compound	case	theory	remark	dissociation energy at 0 K [eV]
Cr(CO)3(OH2)⁻ + CO dissociation channel of gas-phase Cr(CO)4(OH2)⁻	-	ωB97M-V//ωB97X-D3(BJ)	not checked against measurements; the double hybrid and the other functionals disagree; a ground state's spin is unsure	1.82
gas-phase dissociation Zr(OMe)4(NCMe)⁻ (rearranged) → Zr(OMe)4⁻ + MeCN	NCMe: acetonitrile	ωB97M-V//ωB97X-D3(BJ)	not checked against measurements; the ion may have a lower form	1.03
gas-phase dissociation Te(NH2)(NEt2)⁻ → Te(NH2) + NEt2⁻	-	ωB97M-V//ωB97X-D3(BJ)	not checked against measurements	1.43
the gas-phase dissociation BMe2(CH2Ph)⁻ (rearranged) → BMe(CH2Ph)⁻ + CH3	-	ωB97M-V//ωB97X-D3(BJ)	not checked against measurements; the ion is at best metastable	3.73
gas-phase dissociation ScH(OiPr)2⁺ (rearranged) → Sc(OiPr)2⁺ + H	-	ωB97M-V//ωB97X-D3(BJ)	not checked against measurements	1.33
gas-phase dissociation CoCp(CO)(OH2)⁺ → CoCp(OH2)⁺ + CO	-	ωB97M-V//ωB97X-D3(BJ)	not checked against measurements	0.97
gas-phase dissociation CrO2(OEt)2⁻ → CrO2(OEt)⁻ + OEt	-	ωB97M-V//ωB97X-D3(BJ)	not checked against measurements; the double hybrid and the other functionals disagree; a structure keeps a stray imaginary mode	2.91
gas-phase dissociation La(NEtMe)2(OH)⁻ → La(NEtMe)(OH)⁻ + NEtMe	-	ωB97M-V//ωB97X-D3(BJ)	not checked against measurements	3.08
gas-phase dissociation Nb(SiMe3)F4⁻ → NbF4 + SiMe3⁻	-	ωB97M-V//ωB97X-D3(BJ)	not checked against measurements	2.94
gas-phase dissociation InCl2(hmds)⁺ → InCl(hmds)⁺ + Cl	hmds: bis(trimethylsilyl)amido	ωB97M-V//ωB97X-D3(BJ)	not checked against measurements	2.21
gas-phase dissociation Sb(SiMe3)Cl2⁻ → SbCl2⁻ + SiMe3	-	ωB97M-V//ωB97X-D3(BJ)	not checked against measurements; a ground state's spin is unsure	2.50
gas-phase dissociation TeCl(NHtBu)⁻ → Te(NHtBu) + Cl⁻	-	ωB97M-V//ωB97X-D3(BJ)	not checked against measurements	0.64
gas-phase dissociation Ti(SiMe3)(OMe)3⁻ → Ti(OMe)3 + SiMe3⁻	-	ωB97M-V//ωB97X-D3(BJ)	not checked against measurements	1.80
gas-phase dissociation MoCl5(py)⁺ → MoCl5 + pyridine⁺	py: pyridine	ωB97M-V//ωB97X-D3(BJ)	not checked against measurements; far from the other functionals	1.51
gas-phase dissociation Hf(NMe2)3(O2CH)⁺ → Hf(NMe2)3⁺ + O2CH	-	ωB97M-V//ωB97X-D3(BJ)	not checked against measurements	4.32
gas-phase dissociation AlMe(NMe2)⁺ → AlMe + NMe2⁺ (rearranged)	-	ωB97M-V//ωB97X-D3(BJ)	not checked against measurements	1.86
unimolecular decomposition of the isolated, weakly bound Cr(CO)5(NH3)⁻ complex to Cr(CO)4(NH3)⁻ and CO	-	ωB97M-V//ωB97X-D3(BJ)	not checked against measurements	1.40
gas-phase dissociation Y(NH2)(OEt)2⁻ → Y(NH2)(OEt)⁻ + OEt	-	ωB97M-V//ωB97X-D3(BJ)	not checked against measurements; a structure keeps a stray imaginary mode	4.33
gas-phase dissociation Ti(OMe)4(OMe2)⁺ → Ti(OMe)3(OMe2)⁺ + OCH3	-	ωB97M-V//ωB97X-D3(BJ)	not checked against measurements	0.69
gas-phase dissociation Ti(NMe2)3(SMe)⁻ → Ti(NMe2)2(SMe) + NMe2⁻	-	ωB97M-V//ωB97X-D3(BJ)	not checked against measurements	3.71
gas-phase dissociation P(NH2)(OtBu)2⁺ → P(NH2)(OtBu) + OtBu⁺ (rearranged)	-	ωB97M-V//ωB97X-D3(BJ)	not checked against measurements	2.39
gas-phase dissociation Nb(iPr)Cl4⁻ → Nb(iPr)Cl3⁻ + Cl	-	ωB97M-V//ωB97X-D3(BJ)	not checked against measurements	3.83
gas-phase dissociation Hf(OMe)4(SMe2)⁻ (in loosely held pieces) → Hf(OMe)3(SMe2) + OCH3⁻	-	ωB97M-V//ωB97X-D3(BJ)	not checked against measurements	3.73
the gas-phase dissociation MnCp(CO)(OH2)⁻ (in loosely held pieces) → MnCp(OH2)⁻ (as loosely held pieces) + CO	-	ωB97M-V//ωB97X-D3(BJ)	not checked against measurements; spin-contaminated; a ground state's spin is unsure	0.54
gas-phase dissociation IrCp(vtms)(CO)⁺ → IrCp(vtms) + CO⁺	vtms: vinyltrimethylsilane	ωB97M-V//ωB97X-D3(BJ)	not checked against measurements	9.41
gas-phase dissociation RhCp(CO)(thf)⁺ → RhCp(CO) + THF⁺	thf: tetrahydrofuran	ωB97M-V//ωB97X-D3(BJ)	not checked against measurements; a ground state's spin is unsure	4.27
gas-phase dissociation YH(NMe2)2⁺ → Y(NMe2)2 + H⁺	-	ωB97M-V//ωB97X-D3(BJ)	not checked against measurements	9.39
gas-phase dissociation Ru(NH2)(hfac)(CO)2⁺ → Ru(hfac)(CO)2⁺ + NH2	hfac: hexafluoroacetylacetonato	ωB97M-V//ωB97X-D3(BJ)	not checked against measurements	2.56
gas-phase dissociation Mg(NHMe)(NEtMe)⁻ → Mg(NEtMe) + NHMe⁻	-	ωB97M-V//ωB97X-D3(BJ)	not checked against measurements	3.03
gas-phase dissociation Sc(NH2)(OEt)2⁻ → Sc(OEt)2 + NH2⁻	-	ωB97M-V//ωB97X-D3(BJ)	not checked against measurements	3.71
the gas-phase dissociation Cr(CO)4(NCMe)⁺ → Cr(CO)3(NCMe) + CO⁺	NCMe: acetonitrile	ωB97M-V//ωB97X-D3(BJ)	not checked against measurements; far from the other functionals; the double hybrid and the other functionals disagree; a ground state's spin is unsure	9.18
gas-phase dissociation SbMe2(SMe)⁺ → SbMe2 + SMe⁺ (rearranged)	-	ωB97M-V//ωB97X-D3(BJ)	not checked against measurements	2.47